DFT results

| formula | system | method | remark | result |
|---|---|---|---|---|
| bare Ir(111) | reaction MoCl5 → MoCl4* + Cl* at a full inhibitor layer of aniline (bound by aniline → aniline*; 1.3 per nm²), less one molecule per cell,, 1.59 nm² cell | r2SCAN+rVV10 | - | reacting Mo–Cl bond distance at the saddle point 2.99 Å; reacting Mo–Ir bond distance at the saddle point 2.44 Å; reacting Cl–Ir bond distance at the saddle point 2.52 Å |
| clean tungsten (110) surface | reaction MoCl5 → MoCl4* + Cl* at a full inhibitor layer of butanal (bound by butanal → C4H7O* + ½ H2; 4.0 per nm²), less one molecule per cell,, 1.48 nm² cell | r2SCAN+rVV10 | other bonds change too; the inhibitors move aside, over an unknown barrier | reacting Mo–Cl bond distance at the saddle point 3.23 Å; reacting Mo–W bond distance at the saddle point 2.94 Å; reacting Cl–W bond distance at the saddle point 2.45 Å |
| Mo(110)-(2×1)-O (0.5 ML, threefold hollow sites) | reaction MoO2Cl2 → MoO2Cl* + Cl* at a full inhibitor layer of aniline (bound by aniline → C6H6N* + ½ H2; 3.9 per nm²), less one molecule per cell,, 1.82 nm² cell | r2SCAN+rVV10 | the inhibitors move aside, over an unknown barrier | shorter active Mo-Cl distance in the transition state 2.54 Å; larger reactive Mo-Cl separation at the transition state 2.99 Å; reacting Mo–O bond distance at the saddle point 2.31 Å |
| pristine (100) surface of TiN | reaction MoCl5 → MoCl4* + Cl* at a full inhibitor layer of phenol (bound by phenol → C6H5O* + ½ H2; 5.6 per nm²), less one molecule per cell,, 1.78 nm² cell | r2SCAN+rVV10 | - | reacting Mo–Cl bond distance at the saddle point 2.63 Å; reacting Mo–N bond distance at the saddle point 2.91 Å; reacting Cl–Ti bond distance at the saddle point 3.29 Å |
| bare Ru(10-10) | reaction MoO2Cl2 → MoO2Cl* + Cl* at a full inhibitor layer of (dimethylamino)trimethylsilane (bound by SiMe3(NMe2) → SiC5H14N* + ½ H2; 2.2 per nm²), less one molecule per cell,, 0.92 nm² cell | r2SCAN+rVV10 | r2SCAN+rVV10's magnetism here may be an artefact | reacting Mo–Cl bond distance at the saddle point 2.98 Å; reacting Mo–Ru bond distance at the saddle point 2.61 Å; reacting Cl–Ru bond distance at the saddle point 2.43 Å |
| bare Rh(111) | reaction MoCl5 → MoCl4* + Cl* at a full inhibitor layer of aniline (bound by aniline → C6H6N* + ½ H2; 3.0 per nm²), less one molecule per cell,, 0.99 nm² cell | r2SCAN+rVV10 | other bonds change too; r2SCAN+rVV10's magnetism here may be an artefact; the inhibitors move aside, over an unknown barrier | reacting Mo–Cl bond distance at the saddle point 2.76 Å; reacting Mo–Rh bond distance at the saddle point 2.60 Å; reacting Cl–Rh bond distance at the saddle point 2.71 Å |
| bare CoSi2(111), ending in a Si-Co-Si trilayer | reaction MoO2Cl2 → MoO2Cl* + Cl* at a full inhibitor layer of (dimethylamino)trimethylsilane (bound by SiMe3(NMe2) → SiC5H14N* + H*; 2.7 per nm²), 1.10 nm² cell | r2SCAN+rVV10 | the inhibitors move aside, over an unknown barrier | reacting Mo–Cl bond distance at the saddle point 2.60 Å; reacting Mo–Si bond distance at the saddle point 2.59 Å; reacting Cl–Si bond distance at the saddle point 2.40 Å |